Calculated properties

[GLLB-SC] Ba2ZrTiO6 (Pmm2): calculated minimum direct band gap = 4.843 eV
[r2SCAN meta-GGA] V2Nb3Ta2C7 (R3m), uniaxial [0001] strain of -1%: volume = 10.5 Å³ per atom